First-principles data

Calculations on C incorporated on the O sublattice (C_O) in zinc(II) oxide (net spin 0 μB at charge +6 and 1 μB at charge +5, in a metastable form at charge +6) with DD-r²SCAN (remark: one charge is never the lowest (negative U); an unsure charge correction; one vibration describes it poorly; from an extrapolated curve; such values missed their lab check) yield a Huang–Rhys S of the final charge state +5 after a vertical transition at the geometry of charge state +6 of 66.

With DD-r²SCAN, we obtain for a defect pair of Al incorporated on the Ga sublattice and a vacant O site (Al_Ga–Va_O) in beta-gallia (on the O site with 3 Ga neighbours at a mean 1.91 Å and the Ga site with 6 O neighbours at a mean 2.00 Å, net spin 1 μB at charge +1 and 0 μB at charge 0, in a metastable form at charge 0) (remark: one charge is never the lowest (negative U); the pair isn't bound at some charges; one vibration describes it poorly; such values missed their lab check) a Huang–Rhys S of the final charge state +1 after a vertical transition at the geometry of charge state 0 of 69, a 1D effective phonon energy ħΩ, charge +1, +1/0 CCD of 27 meV, a Huang–Rhys S of the final charge state 0 after a vertical transition at the geometry of charge state +1 of 51 and a 1D effective phonon energy ħΩ, charge 0, +1/0 CCD of 23 meV.

With DD-r²SCAN, we obtain for a defect pair of Zn incorporated on the Al sublattice and the H interstitial (Zn_Al–H_i) in aluminium nitride (net spin 0 μB at charge 0 and 1 μB at charge -1, in a metastable form at charge 0) (remark: one charge is never the lowest (negative U); one vibration describes it poorly; such values missed their lab check) a Huang–Rhys S of the final charge state 0 after a vertical transition at the geometry of charge state -1 of 110, a 1D effective phonon energy ħΩ, charge 0, 0/-1 CCD of 40 meV, a 1D effective phonon energy ħΩ, charge -1, 0/-1 CCD of 42 meV and a free-to-bound emission linewidth at 0 K (hole capture in charge state -1) of 0.48 eV.

With HSE, we obtain for the C interstitial (C_i) in gallium(III) arsenide (net spin 2 μB at charge 0 and 1 μB at charge -1) (remark: the spin is unsure; one vibration describes it poorly; such values missed their lab check) a Huang–Rhys S of the final charge state 0 after a vertical transition at the geometry of charge state -1 of 46, a 1D effective phonon energy ħΩ, charge 0, 0/-1 CCD of 8 meV, a Huang–Rhys S of the final charge state -1 after a vertical transition at the geometry of charge state 0 of 33, a 1D effective phonon energy ħΩ, charge -1, 0/-1 CCD of 15 meV and a free-to-bound emission linewidth at 0 K (hole capture in charge state -1) of 0.13 eV.

Calculations on an O-on-N antisite (O_N) in sinoite (disilicon dinitride oxide) (net spin 1 μB at charge -2 and 0 μB at charge -3) with r²SCAN (remark: one charge is never the lowest (negative U); one vibration describes it poorly; such values missed their lab check) yield a Huang–Rhys S of the final charge state -2 after a vertical transition at the geometry of charge state -3 of 33, a 1D effective phonon energy ħΩ, charge -2, -2/-3 CCD of 47 meV, a Huang–Rhys S of the final charge state -3 after a vertical transition at the geometry of charge state -2 of 41, a 1D effective phonon energy ħΩ, charge -3, -2/-3 CCD of 27 meV and a free-to-bound emission linewidth at 0 K (hole capture in charge state -3) of 0.52 eV.

With HISS, we obtain for a defect pair of Sn incorporated on the Si sublattice and a vacant Si site (Sn_Si–Va_Si) in α-quartz silicon dioxide (net spin 1 μB at charge -1 and 0 μB at charge -2, in a metastable form at charge -2) (remark: the same atoms are lower as another defect; it has rearranged away from the named sites; one vibration describes it poorly; such values missed their lab check) a Huang–Rhys S of the final charge state -1 after a vertical transition at the geometry of charge state -2 of 91, a 1D effective phonon energy ħΩ, charge -1, -1/-2 CCD of 17 meV, a Huang–Rhys S of the final charge state -2 after a vertical transition at the geometry of charge state -1 of 73, a 1D effective phonon energy ħΩ, charge -2, -1/-2 CCD of 20 meV and a 0 K emission peak width (FWHM) for capture of a CBM electron by the -1 charge state of 0.52 eV.

Calculations on a vacant O site (Va_O) in bromellite (beryllia) (net spin 0 μB at charge -2 and 1 μB at charge -3) with HISS (remark: a lower electronic state was found; one charge is never the lowest (negative U); one vibration describes it poorly; such values missed their lab check) yield a Huang–Rhys S of the final charge state -2 after a vertical transition at the geometry of charge state -3 of 29, a 1D effective phonon energy ħΩ, charge -2, -2/-3 CCD of 77 meV, a Huang–Rhys S of the final charge state -3 after a vertical transition at the geometry of charge state -2 of 24, a 1D effective phonon energy ħΩ, charge -3, -2/-3 CCD of 52 meV and a free-to-bound emission linewidth at 0 K (hole capture in charge state -3) of 0.72 eV.

Calculations on C incorporated on the O sublattice (C_O) in monoclinic zirconium oxide (on the O site with 4 Zr neighbours at a mean 2.21 Å, net spin 0 μB at charge 0 and 1 μB at charge -1, in a metastable form at charge 0) with DD-r²SCAN (remark: one charge is never the lowest (negative U); a lower electronic state was found; one vibration describes it poorly; such values missed their lab check) yield a Huang–Rhys S of the final charge state 0 after a vertical transition at the geometry of charge state -1 of 31, a 1D effective phonon energy ħΩ, charge 0, 0/-1 CCD of 48 meV and a 1D effective phonon energy ħΩ, charge -1, 0/-1 CCD of 39 meV.

With HSE, we obtain for interstitial Te in zinc-blende CdTe in F-43m (net spin 0 μB at charge +2 and 1 μB at charge +1) (remark: the same atoms are lower as another defect; one vibration describes it poorly; from an extrapolated curve; such values missed their lab check) a Huang–Rhys S of the final charge state +2 after a vertical transition at the geometry of charge state +1 of 64.

Calculations on Mg incorporated on the Hf sublattice (Mg_Hf) in hafnium dioxide in Pca21 (net spin 0 μB at charge 0 and 1 μB at charge -1) with r²SCAN (remark: one charge is never the lowest (negative U); one vibration describes it poorly; from an extrapolated curve; such values missed their lab check) yield a Huang–Rhys S of the final charge state 0 after a vertical transition at the geometry of charge state -1 of 28.

With HSE, we obtain for Y incorporated on the Ge sublattice (Y_Ge) in alpha-quartz germanium oxide (net spin 2 μB at charge +1 and 1 μB at charge 0) (remark: it has rearranged away from the named sites; the same atoms are lower as another defect; the spin is unsure; one vibration describes it poorly; such values missed their lab check) a Huang–Rhys S of the final charge state +1 after a vertical transition at the geometry of charge state 0 of 49, a 1D effective phonon energy ħΩ, charge +1, +1/0 CCD of 16 meV, a Huang–Rhys S of the final charge state 0 after a vertical transition at the geometry of charge state +1 of 89, a 1D effective phonon energy ħΩ, charge 0, +1/0 CCD of 18 meV and a 0 K emission peak width (FWHM) for capture of a CBM electron by the +1 charge state of 0.43 eV.

With HISS, we obtain for a defect pair of Sc incorporated on the Ga sublattice and the F interstitial (Sc_Ga–F_i) in gallium(III) nitride (net spin 0 μB at charge +1 and 1 μB at charge 0) (remark: the same atoms are lower as another defect; a lower electronic state was found; one charge is never the lowest (negative U); one vibration describes it poorly; such values missed their lab check) a Huang–Rhys S of the final charge state +1 after a vertical transition at the geometry of charge state 0 of 73, a 1D effective phonon energy ħΩ, charge +1, +1/0 CCD of 27 meV and a 1D effective phonon energy ħΩ, charge 0, +1/0 CCD of 36 meV.